the dissociation of Ta((CH3)3CNH)(NH)* into Ta(NH)* and (CH3)3CNH* on N-terminated ε-TaN(10-11) was studied in rev-vdW-DF2, where its r(Ta···N) of the scissile bond in the transition structure equals 3.08 Å, its modulus of the imaginary harmonic frequency of the transition structure on a rigid slab equals 119 cm-1, its net QTAIM charge on the adsorbate in the transition state equals -0.69 e and its ZPE correction to the forward barrier equals -0.03 eV.